DFT results

PBEsol on rescaled r²SCAN geometries predicts that an isolated 0.71 nm thick (111) slab of Al3Sc (space group Pm-3m) (3 atomic planes, ordered array of 3.5 H adatoms per nm² on the upper surface, at 300 K, current flow in the [1-21] direction) (remark: not checked against measurements; for the clean film: very sensitive to the Fermi level) has a fraction of the adsorbate-free film's ballistic conductance along the same lattice direction of 1.28.

RPBE on rescaled r²SCAN geometries predicts that an isolated 1.13 nm thick (11-20) slab of MoP (space group P-6m2) (7 atomic planes, ordered array of 5.6 O adatoms per nm² on the upper surface, at 300 K, current flow in the [0001] direction) (remark: not checked against measurements; functionals differ widely on its moments; for the clean film: very sensitive to the Fermi level) has a fraction of the adsorbate-free film's ballistic conductance along the same lattice direction of 1.00.

PBEsol + non-self-consistent spin-orbit coupling on rescaled r²SCAN geometries gives an isolated 1.14 nm thick (001) slab of TaP (space group I4_1md) (asymmetric slab of 8 atomic layers, ordered H adlayer (9 atoms/nm²) on the Ta-terminated top surface, 300 K, transport along the lower-conductivity in-plane <100> direction) (remark: not checked against measurements; for the clean film: functionals differ widely on its moments) a fraction of the adsorbate-free film's ballistic conductance along the same lattice direction of 0.709.

DFT (r2SCAN) predicts that an isolated 0.66 nm thick (112) slab of NbP (space group I4_1md) (asymmetric slab of 6 atomic layers, ordered O adlayer of 3.4 atoms/nm² on the Nb-terminated top surface, T = 300 K, transport along [11-1]) (remark: not checked against measurements; for the clean film: magnetic here, unlike the bulk, perhaps spuriously; for the clean film: functionals differ widely on its moments) has a fraction of the adsorbate-free film's ballistic conductance along the same lattice direction of 1.49.